compound, space group, system, method, remark, result
CoSi2, Fm-3m, "free-standing 0.38 nm thick (110) film, 2 atomic layers, 300 K, current along [1-10]", RPBE on rescaled r2SCAN geometries, not checked against measurements, G_ball/W (ΔEF = -0.2 eV) 4.90 G₀/nm; G_ball/W (ΔEF = -0.1 eV) 4.42 G₀/nm; G_ball/W (ΔEF = +0.1 eV) 3.57 G₀/nm; G_ball/W (ΔEF = +0.2 eV) 3.19 G₀/nm
Ir (iridium), Fm-3m, "freestanding (110) thin film (t = 0.68 nm), at 300 K, for charge transport in the [001] direction in a slab of 5 atomic planes", r²SCAN, "not checked against measurements; magnetic here, unlike the bulk, perhaps spuriously; functionals differ widely on its moments", ballistic electrical conductance per unit transverse length 11.4 G₀/nm; ballistic conductance per unit cross-sectional area 1.30 ×10¹⁵ S/m²; ballistic conductance per unit area relative to bulk 0.642; conductivity relative to bulk at the same constant relaxation time 0.429; majority-spin fraction of the ballistic conductance 52 %
Rh (metallic rhodium), Fm-3m, "freestanding (111) thin film (t = 1.76 nm), 8 layers of atoms, upper face decorated with ordered fluorine adatoms (8 nm⁻²), J ∥ [10-1], T = 300 K", r²SCAN, not checked against measurements, G_ball/W (ΔEF = -0.2 eV) 37.3 G₀/nm; G_ball/W (ΔEF = -0.1 eV) 36.2 G₀/nm; G_ball/W (ΔEF = +0.1 eV) 32.8 G₀/nm; G_ball/W (ΔEF = +0.2 eV) 32.7 G₀/nm
MoP (molybdenum monophosphide), P-6m2, "freestanding (0001) thin film (t = 3.02 nm), 19 atomic layers, Mo-terminated on both sides, T = 300 K, transport along [1-100]", PBEsol on rescaled r2SCAN geometries, not checked against measurements, ballistic electrical conductance per unit transverse length 24.3 G₀/nm; ballistic conductance per unit cross-sectional area 0.628 ×10¹⁵ S/m²; ballistic conductance per unit area relative to bulk 1.01; conductivity relative to bulk at the same constant relaxation time 0.698